cubic ZnS (F-43m) doped with Al on 3.12% of the Zn sites (8.0×10²⁰ cm⁻³) (periodically repeated neutral dopants, lattice constants fixed at the undoped r2SCAN values, no SOC) was studied in HSE06 on r2SCAN geometries (remark: this method missed its lab check; the sampled k-points may miss some valleys), where its blue shift of the absorption edge of the undoped host at the same electron concentration in jellium equals 1.065 eV, its electron optical mass in the jellium-doped pure host at equal carrier density equals 0.419 m₀ and its unscreened free-carrier plasma energy of the undoped crystal with as many electrons and a uniform neutralising background equals 1.62 eV.